Computed values

[r2SCAN] amorphous oxide with a metal composition of In:Ga:Zn = 1:3:2, Ga atom (bonded to 4 O; 3.52 Å from the defect) at interstitial H (charge -1; as H on metal; nearest metals Ga at 1.8 Å, Zn at 1.8 Å, Zn at 2.8 Å, In at 2.9 Å and Ga at 3.1 Å) (remark: such values missed their lab check; a learned potential made the glass; usually not the lowest form at this charge): quadrupole coupling C_Q of ⁷¹Ga = -13.4 MHz, field-gradient asymmetry η = 0.39
[optB86b-vdW on r2SCAN geometries] AlTi2C (P63/mmc, No. 194), Pd_Ti (remark: not checked against measurements): solution energy (against bulk Pd and bulk Ti) = 2.12 eV